{"compound": "Cu₂CdSnSeS₃", "space_group": "Cm, No. 8", "method": "DFT (r2SCAN)", "incompressibility [GPa]": 69}
{"compound": "BaAs2O6", "space_group": "C2/c", "method": "DFT (r2SCAN)", "incompressibility [GPa]": 69}
{"compound": "NdAg₃Te₃", "space_group": "R3̄, No. 148", "method": "DFT (r2SCAN)", "incompressibility [GPa]": 38}
{"compound": "Ca₄LaTe₅", "space_group": "I4/mmm, No. 139", "method": "r²SCAN+rVV10", "incompressibility [GPa]": 45}
{"compound": "ErNbN2", "space_group": "P63/mmc", "method": "r²SCAN+rVV10", "incompressibility [GPa]": 262}
{"compound": "double perovskite strontium zinc tungstate", "space_group": "P2₁/c, No. 14", "method": "DFT (r2SCAN)", "incompressibility [GPa]": 151}
{"compound": "NbRu₃C", "space_group": "Pm3̄m, No. 221", "method": "DFT (r2SCAN)", "incompressibility [GPa]": 302}
{"compound": "Hf5NiSb3", "space_group": "P63/mcm", "method": "DFT (r2SCAN)", "incompressibility [GPa]": 131}
{"compound": "CaLa₂Ru₆P₆", "space_group": "Immm, No. 71", "method": "DFT (r2SCAN)", "incompressibility [GPa]": 108}
{"compound": "Mn2FeSbO6", "space_group": "P21/c", "method": "r²SCAN+U", "incompressibility [GPa]": 186}
{"compound": "Ti₂NbO₆", "space_group": "P4₂/mnm, No. 136", "method": "DFT (r2SCAN)", "incompressibility [GPa]": 227}
{"compound": "K₂NaMoF₆", "space_group": "Fm3̄m, No. 225", "method": "r²SCAN+U", "incompressibility [GPa]": 48}
{"compound": "Ba₂BiIrO₆", "space_group": "R3̄, No. 148", "method": "DFT (r2SCAN)", "incompressibility [GPa]": 137}
{"compound": "PuNi₄", "space_group": "C2/m, No. 12", "method": "DFT (r2SCAN)", "incompressibility [GPa]": 153}
{"compound": "Ta₃Mo₃N₄", "space_group": "P4mm, No. 99", "method": "r²SCAN+rVV10", "incompressibility [GPa]": 338}
{"compound": "La₃Sn₄", "space_group": "Cmcm, No. 63", "method": "DFT (r2SCAN)", "incompressibility [GPa]": 57}